{"formula": "InAl2N3 (indium aluminum nitride)", "sg": "P-3m1, #164", "case": "at 3 GPa", "xc": "r²SCAN", "change in volume [%]": -1.207}
{"formula": "CsNa2RhCl6", "sg": "R-3", "case": "at 6 GPa", "xc": "r²SCAN", "change in volume [%]": -24.55}
{"formula": "V3Mo2", "sg": "R-3m", "case": "at 12 GPa", "xc": "r²SCAN", "change in volume [%]": -4.742}
{"formula": "Si5C", "sg": "P3m1", "case": "at 2 GPa", "xc": "r²SCAN", "change in volume [%]": -1.828}
{"formula": "Pb4SSe2Te", "sg": "R3m, #160", "case": "at 4 GPa", "xc": "HSE", "change in volume [%]": -6.682}
{"formula": "In2Ni3Se2 shandite", "case": "at 16 GPa", "xc": "r²SCAN", "change in volume [%]": -12.72}
{"formula": "GaB2P3", "sg": "P3m1", "case": "at 8 GPa", "xc": "r²SCAN", "change in volume [%]": -5.460}
{"formula": "InGa2Sb3 (indium gallium antimonide)", "sg": "I-4m2, #119", "case": "at 1 GPa", "xc": "r²SCAN", "change in volume [%]": -1.879}
{"formula": "LiZn2GaS4", "sg": "I-42m", "case": "at 15 GPa", "xc": "r²SCAN", "change in volume [%]": -15.34}
{"formula": "InGaSe2 (indium gallium selenide)", "sg": "P3m1, #156", "case": "at 1.5 GPa", "xc": "HSE06+D3", "change in volume [%]": -5.611}
{"formula": "B7N4P3", "sg": "I-4m2, #119", "case": "at 1.5 GPa", "xc": "r²SCAN", "change in volume [%]": -0.578}
{"formula": "delafossite copper(I) gallium oxide", "case": "at 7.5 GPa", "xc": "r²SCAN", "change in volume [%]": -4.052}
{"formula": "MgZnO2 (magnesium zinc oxide)", "sg": "P-6m2, #187", "case": "at 2 GPa", "xc": "r²SCAN", "change in volume [%]": -1.298}
{"formula": "C2GeSi", "sg": "R3m, #160", "case": "at 15 GPa", "xc": "r²SCAN", "change in volume [%]": -6.745}
{"formula": "Li7O2Cl3", "sg": "I4/mmm", "case": "at 6 GPa", "xc": "r²SCAN", "change in volume [%]": -9.463}
{"formula": "tetragonal thallium indium telluride", "case": "at 4.5 GPa", "xc": "r²SCAN", "change in volume [%]": -12.85}
{"formula": "S2Te2WZr", "sg": "P3m1, #156", "case": "at 6 GPa", "xc": "r²SCAN+rVV10", "change in volume [%]": -10.34}
{"formula": "BrH2La", "sg": "R-3m, #166", "case": "at 1.5 GPa", "xc": "HSE06+D3", "change in volume [%]": -4.990}
{"formula": "Al2BInP4", "sg": "R3m, #160", "case": "at 16 GPa", "xc": "GGA-PBEsol", "change in volume [%]": -13.51}
{"formula": "As4Cd2GeSi", "sg": "I-4, #82", "case": "at 3 GPa", "xc": "HSE", "change in volume [%]": -4.130}
{"formula": "delta-Al3Pd2", "case": "at 4.5 GPa", "xc": "r²SCAN", "change in volume [%]": -2.934}
{"formula": "RaCd2Sb2 (radium cadmium antimonide)", "sg": "P-3m1, #164", "case": "at 6 GPa", "xc": "HSE", "change in volume [%]": -11.14}
{"formula": "CdI2-type silicon(IV) sulfide", "case": "at 4.5 GPa", "xc": "r²SCAN+D3(BJ)", "change in volume [%]": -8.749}
{"formula": "CdMgSeTe", "sg": "R3m, #160", "case": "at 4 GPa", "xc": "r²SCAN", "change in volume [%]": -7.534}